First-principles data

Compound  Symmetry  Case  Theory  Remark  Result  experiment
Zr3S2Se4  P-3m1, no. 164  neutral Zr vacancy (next to 6 Se), supercell of 36 atoms  DFT (LDA)  doubtful  net spin moment of the cell 0.220 μB; largest spin moment on one atom 0.044 μB  -
Nb4AsP3  Cm, no. 8  Sn on the P site (site 2 of 3), doped at 1 in 9, biaxially strained by +1% in the (001) plane (tetragonal {101})  DFT (LDA)  -  lattice constant a 11.90 Å; lattice constant b 3.350 Å; lattice constant c 6.766 Å; mean distance from the doped site to its 6 nearest neighbours 2.665 Å; change in volume per atom 1.842 %  -
Zn5S3SeTe  Imm2, no. 44  (100) surface, 6.0 Å thick film  DFT-PBE  -  surface energy 0.34 J/m2  -
LaGd3Pt4Bi4  P-43m  -  SevenNet-0+D3(BJ) (machine-learned potential)  -  bulk modulus 90 GPa  -
intermetallic PtNiZn2  Pmmm, no. 47  -  PET-OMat-S (machine-learned potential)  without LO-TO splitting  highest zone-center phonon 220 cm-1  -
BaNiS2 (barium nickel sulfide)  P4/nmm, no. 129  Al on the Ni site, doped with 25% aluminum  WC  -  density of states within about 0.4 eV of the Fermi level 0.476 states/eV per atom; spin polarisation near the Fermi level -21.47 %; net spin moment of the cell 1.893 μB; largest spin moment on one atom 0.581 μB  -
tetragonal ZrO2  -  -  HSE06@PBE  -  calculated smallest direct gap 6.155 eV  ZrO2 (tetragonal, P42/nmc): smallest direct gap = 5.87 eV (film, nanostructure, 5 nm layers in Al2O3 nanolaminate, Al2O3 absorption subtracted, optical transmission and reflection)
KNa3In2Al2  P-4m2  Pb substituting for In (site 2 of 2), 1 in 8  DFT-PBEsol  -  lattice constant a 5.143 Å; lattice constant c 7.349 Å; mean distance from the doped site to its 8 nearest neighbours 3.267 Å; change in volume per atom 1.021 %  -
Hf2Zr2Se4Te3S  -  nanosheet  DFT-PBE  doubtful: it includes the strain energy of another functional's geometry  energy of mixing from Hf4Se4Te3S and Zr4Se4Te3S as such sheets -0.995 meV/atom  -
SiGe  Imm2, no. 44  Sn on the Ge site (site 3 of 3), 1 of 15 replaced  DFT-PBEsol  -  lattice constant a 3.944 Å; lattice constant b 3.953 Å; lattice constant c 16.75 Å; mean distance from the doped site to its 4 nearest neighbours 2.563 Å; change in volume per atom 1.490 %  -
BaMn2As2 (barium manganese arsenide)  I4/mmm, no. 139  -  DFT-PBE  doubtful: the average over energy may be far from the value at the Fermi level itself, and can even change the other way  density of states within about 0.4 eV of the Fermi level 0.280 states/eV per atom  -
intermetallic TaNb2Ru9  P4/mmm, no. 123  neutral Nb vacancy, relative to the pure elements, supercell of 24 atoms  DFT-PBE  -  formation energy 4.18 eV  -
YScAlInN4  Pmm2  -  DFT-PBEsol  doubtful: the cell and its end members may not have kept one structure  energy of mixing from YScIn2N4 and YScAl2N4 in the Pmm2 structure 87.04 meV/atom  -
PtPdSe2S2  P2_1/c, no. 14  (001) surface, 5.6 Å thick film  DFT-PBE  -  ionization potential 5.17 eV  -
MgSiO3  R32, no. 155  -  DFT-PBE  doubtful  hole mass (harmonic mean over directions) 2.646 m_e  -
intermetallic Fe2Ni  -  (10-10) thin film, ~10 Å slab cut parallel to {211} of the cubic parent structure, with Mn occupying the outermost Fe sites  AM05  -  work function 3.54 eV  -